quartz (silicon dioxide) (space group P3₂21), Kᵢ–C_O, charge +1, C1 symmetry, atom: the defect's C, with 2 Si and 1 K as neighbours by DFT-r2SCAN -> ωE (stiffest axis, all other atoms clamped) 945 cm-1, second-highest vibrational wavenumber from the single-atom partial Hessian (all other atoms frozen) 441 cm-1, lowest vibrational wavenumber from the single-atom partial Hessian (all other atoms frozen) 384 cm-1